Calculations on gaseous WH2Cl4 (name: tetrachlorodihydridotungsten) with binary-encounter-Bethe (BEB) theory on G0W0 levels//ωB97X-D3(BJ) (remark: not checked against measurements) yield a total electron-impact ionization cross section at 100 eV of 18.6 Å², a total electron-impact ionization cross section at 200 eV of 14.4 Å², a total electron-impact ionization cross section at 500 eV of 8.24 Å² and a total electron-impact ionization cross section at 1000 eV of 4.95 Å².

Calculations on interstitial H in amorphous In-Si oxide (In:Si = 5:1) (155-atom sample no. 2, Fermi level at the conduction band minimum, against ½H2) with HSE06 (relaxed in HSE06) (remark: a learned potential made the glass; not checked against measurements) yield a formation energy at the most stable site (charge +1) of -1.44 eV and a formation energy at the most stable site (charge -1, counting only the hydride at -1) of 0.42 eV.

Calculations on the first transition state in the aqueous cleavage of the Si-Ge bond of SiH2-Ge on an edge of a ten-atom cage cut from silicon and capped with H, as on a (100) face, with Si elsewhere (a cluster model of SiGe) by OH⁻ (3 further explicit waters, etchant at 1 mol/L, direct path with no adduct; at this point: Si-O forms, Si-Ge breaks and H transfer) with ωB97M-V/SMD//B3LYP-D4 yield a Si-Ge Wiberg bond order (bond to the leaving group) of 0.80, an intrinsic atomic orbital charge on the central Si of 0.47 e, an intrinsic atomic orbital charge on the leaving Ge of -0.20 e and a Si-O Wiberg bond order (forming bond) of 0.23.

Calculations on the V_Si–H_i complex in zinc-blende Si0.5Ge0.5 (atomically ordered alloy, net magnetization 0 μB/cell (q = +1), 1 μB/cell (q = 0)) with HSE06 (remark: such values missed their lab check) yield an emission width at 0 K (electron capture at charge +1) of 0.10 eV.